Calculated properties

formula	space group	system	theory	remark	hafnium-177 hyperfine interaction tensor eigenvalue closest to zero [MHz]	principal component of A(¹⁷⁷Hf) with the second-largest magnitude [MHz]	¹⁷⁷Hf HFC principal value Aii (greatest in magnitude) [MHz]
monoclinic HfO2	P21/c	Al on Hf's site next to N on O's site, charge +3, spin 1/2, on the O site with 3 Hf at a mean 2.08 Å, about C1 symmetry, nucleus: Hf with 6 O at 2.00 to 2.24 Å and 1 N at 2.84 Å, 2.84 Å from the atom with the most spin	HSE06	the isotropic part lacks core polarization	1.09	-3.51	-4.90